First-principles data

We ran PBEsol on HSE06 geometries on a Te–vacancy defect pair (Te_{As}–v_{Ga}) in zincblende GaAs (F-43m) (charge 0, spin 1, about C3v symmetry, nucleus: As with 4 Ga at 2.45 to 2.48 Å, 4.12 Å from the atom with the most spin, mean of 6 alike) (remark: the ground state is unsure; probably depends on the cell's size; the isotropic part lacks core polarization; in a test radical the isotropic part was over 25% off the all-electron value) and found that its isotropic part of the ⁷⁵As hyperfine interaction is 5.55 MHz and its ⁷⁵As anisotropic hyperfine constant b (A∥ = a + 2b) is 7.71 MHz.